Simulation summary

Within DFT (r2SCAN), HfSi2 (Cmcm) is found to have a bulk DOS at the Fermi level of 0.216 states/(eV atom).